Compound & Space group & Case & Functional & Remark & Result \\
\hline
Sc4O5(001) slab & #87 & 6.5 Å thick & GGA-PBEsol & - & surface energy σ 1.0 J/m^2 \\
Zr3Te & #123 & S_Te center, substituted fraction x = 1/8 & PET-MAD-S 1.6 (machine-learned potential) & - & substitutional energy -0.2 eV \\
Zr3Ti4N7 & R-3m & V substituting for Zr (site 2 of 2), 11.1% V & GGA-PBEsol & - & DOS near EF (about ±0.4 eV) 0.390 states/eV per atom; spin polarization near EF 1.70 %; net spin magnetization integrated over the cell 1.185 Bohr magnetons; maximum local spin moment 0.938 Bohr magnetons \\
orthorhombic TiNiSi & - & neutral Vac_Ti center, 24-atom supercell & HISS & - & DOS near EF (about ±0.4 eV) 0.387 states/eV per atom \\
ScHfRhCo & F-43m & (110) surface, 4.5 Å film & r²SCAN & - & avg. NN distance rNN 2.578 Å; slab thickness between the outermost nuclei 2.517 Å; shortest nearest-neighbor distance 2.556 Å \\
LaYPt4Ni6 & #71 & - & GGA-PBEsol & - & YPt2Ni3–LaPt2Ni3 mixing energy (P6/mmm endmembers as reference) 3.727 meV per atom; isotropic Poisson ratio (VRH) 0.314; longitudinal wave speed cL in a polycrystal 4.765 km/s; polycrystalline transverse sound velocity 2.481 km/s; elastic Debye temperature θD 332.4 K \\
Zr3GeO8 & P-43m & - & GGA-PBEsol & doubtful: the cell and its end members may not have kept one structure & GeO2–ZrO2 mixing energy (Pbcn endmembers as reference) -61.17 meV per atom \\
AgCu5(010) slab & #65 & 10.9 Å thick & HISS & - & electron work function 4.4 eV \\